| crystal | symmetry | functional | remark | heat of formation [eV per atom] |
|---|---|---|---|---|
| ordered Ba0.5Sr0.5S0.25Se0.75 | Pmmm | WC | - | -2.23 |
| Al4Ir5Mo | P4/mmm | PET-OMAD-S (machine-learned potential) | - | -0.77 |
| ordered Zr0.5Hf0.5Se2 | C2/m | HSE | doubtful: it includes the strain energy of another functional's geometry | -1.54 |
| GaLiSSe | R3m | vdW-DF-cx | doubtful: it includes the strain energy of another functional's geometry | -0.70 |
| Au8NiMnSc2 | I4/mmm | PET-OMat-S (machine-learned potential) | - | -0.40 |
| MoNbSe3Te | P3m1 | LDA | doubtful: it includes the strain energy of another functional's geometry | -0.65 |
| ScMoV4 | F-43m | r²SCAN+rVV10 | doubtful: it includes the strain energy of another functional's geometry | 0.14 |
| Al3Ga4NP6 | R3m | HSE | - | -0.52 |
| Li5NCl2 | R-3m | LAK | doubtful: it includes the strain energy of another functional's geometry | -1.32 |
| Zn2Ag2Cu2Y | Imm2 | r²SCAN+rVV10 | - | -0.18 |
| Cu2Mg2Ba | I4/mmm | MS1 | - | -0.03 |
| Au5InF8 | I-4m2 | SevenNet-0 (machine-learned potential) | - | -1.00 |
| Pd2LaCaAs2 | P-3m1 | HSE | doubtful: it includes the strain energy of another functional's geometry | -1.32 |
| stannite SnCoAg2S4 | - | r²SCAN | not the ground state | -0.38 |
| SrCu2GeP | I4mm | GGA-PBEsol | - | -0.53 |
| Sn2NaCsO3 | C2 | GGA-PBEsol | - | -1.40 |